DFT results

crystal	case	theory	remark	result
a-SiO2 with a surface OH coverage of 4.1 per nm²	reaction O-H* + Hf(MeCp)2Me(OMe) → O-Hf(MeCp)2Me* + MeOH (Hf(MeCp)2Me(OMe) = methoxo(methyl)bis(methylcyclopentadienyl)hafnium) at a full inhibitor layer of (dimethylamino)trimethylsilane (bound by SiMe3(NMe2) + H* → SiC3H9* + C2H7N; 2.8 per nm²), 1.45 nm² cell, gas at 10 Pa	transition-state theory on optB88-vdW//r²SCAN+rVV10	not checked against measurements; a higher saddle may lie on the way; one patch of a glass that a learned potential made; the slab has a lower form; with estimated vibrations	Arrhenius activation energy of the reaction from the adsorbed state (250 °C) 3.15 eV; log10 of the rate constant of the reaction from the adsorbed state in s⁻¹ (250 °C) -20.2; log10 of the reaction probability per collision (250 °C) -30.7
NH2/NH-terminated amorphous Si3N4 (4.3 NH2/nm², 4.3 NH/nm²)	reaction [C6H5S]* + Mo(CO)6 → [C6H5S]Mo(CO)5* + CO at a full inhibitor layer of benzenethiol (bound by PhSH + NH2* → C6H5S* + NH3; 3.4 per nm²), 1.16 nm² cell, gas at 10 Pa	transition-state theory on HSE06-D3(BJ)//r²SCAN+rVV10	not checked against measurements; an unconfirmed saddle; its edge-sharing tetrahedra may be unusually reactive; one patch of a glass that a learned potential made; the slab has a lower form; with estimated vibrations	Arrhenius activation energy of the reaction from the adsorbed state (250 °C) 2.85 eV; log10 of the rate constant of the reaction from the adsorbed state in s⁻¹ (250 °C) -15.2; log10 of the reverse rate constant in s⁻¹ (250 °C) 4.8; log10 of the reaction probability per collision (250 °C) -27.9
amorphous Al2O3 with 7.2 OH per nm²	reaction O-H* + SiMe2(NMe2)2 → O-SiMe2(NMe2)* + HNMe2 (SiMe2(NMe2)2 = bis(dimethylamino)dimethylsilane), 1.11 nm² cell, gas at 10 Pa	transition-state theory on ωB97M-V//r²SCAN+rVV10	r2SCAN+rVV10 missed its lab check on sticking probabilities; a higher saddle may lie on the way; one patch of a glass that a learned potential made; the slab has a lower form	Arrhenius activation energy of the reaction from the adsorbed state (250 °C) 0.91 eV; log10 of the rate constant of the reaction from the adsorbed state in s⁻¹ (250 °C) 2.9; log10 of the reverse rate constant in s⁻¹ (250 °C) 11.1; log10 of the reaction probability per collision (250 °C) -4.9
amorphous HfO2 with 6.7 OH per nm²	reaction [C5H7O2]* + HfCp(NMe2)3 → NMe2* + [C5H7O2]Hf(C5H5)(NMe2)2* (HfCp(NMe2)3 = (cyclopentadienyl)tris(dimethylamido)hafnium) at a full inhibitor layer of acetylacetone (enol) (bound by Hacac + OH* → C5H7O2* + H2O; 3.3 per nm²), 1.19 nm² cell, gas at 10 Pa	transition-state theory on optB88-vdW//r²SCAN+rVV10	not checked against measurements; a higher saddle may lie on the way; from a constrained structure, not a true saddle; one patch of a glass that a learned potential made; with estimated vibrations	Arrhenius activation energy of the reaction from the adsorbed state (250 °C) 2.19 eV; log10 of the rate constant of the reaction from the adsorbed state in s⁻¹ (250 °C) -13.0; log10 of the reverse rate constant in s⁻¹ (250 °C) 2.4; log10 of the forward rate per site in s⁻¹, ignoring the reverse reaction (250 °C) -19.6
bare W(110) surface	reaction HfCl4 → HfCl3* + Cl* at a full inhibitor layer of trichloro(propyl)silane (bound by Si(nPr)Cl3 → SiC3H7* + 3 Cl*; 1.3 per nm²), less one molecule per cell,, 1.48 nm² cell, gas at 10 Pa	transition-state theory on rev-vdW-DF2//r²SCAN+rVV10	not checked against measurements; with estimated vibrations	Arrhenius activation energy of the reaction from the adsorbed state (250 °C) 0.30 eV; log10 of the rate constant of the reaction from the adsorbed state in s⁻¹ (250 °C) 10.2; log10 of the reverse rate constant in s⁻¹ (250 °C) 9.7; log10 of the forward rate per site in s⁻¹, ignoring the reverse reaction (250 °C) 4.1
bare Ru(0001) surface	reaction Ru(cymene)(chd) → C16H21Ru* + H* (by C-H scission; Ru(cymene)(chd) = (1,3-cyclohexadiene)(p-cymene)ruthenium) at a full inhibitor layer of butanethiol (bound by BuSH → C4H9S* + ½ H2; 5.7 per nm²), 1.57 nm² cell, gas at 10 Pa	transition-state theory on rev-vdW-DF2//r²SCAN+rVV10	not checked against measurements; from a constrained structure, not a true saddle; with estimated vibrations	Arrhenius activation energy of the reaction from the adsorbed state (250 °C) 6.78 eV; log10 of the rate constant of the reaction from the adsorbed state in s⁻¹ (250 °C) -53.0; log10 of the reaction probability per collision (250 °C) -67.4
bare Cu(111) surface	reaction Ru(EtCp)2 → C14H17Ru* + H* (by C-H scission; Ru(EtCp)2 = bis(ethylcyclopentadienyl)ruthenium) at a full inhibitor layer of 3-hexyne (bound by hexyne → C6H9* + ½ H2; 2.7 per nm²), 1.48 nm² cell, gas at 10 Pa	transition-state theory on rev-vdW-DF2//r²SCAN+rVV10	not checked against measurements; an unconfirmed saddle; the inhibitors move aside, over an unknown barrier; with estimated vibrations	Arrhenius activation energy of the reaction from the adsorbed state (250 °C) 1.65 eV; log10 of the rate constant of the reaction from the adsorbed state in s⁻¹ (250 °C) -2.1; log10 of the reverse rate constant in s⁻¹ (250 °C) 6.8; log10 of the reaction probability per collision (250 °C) -15.9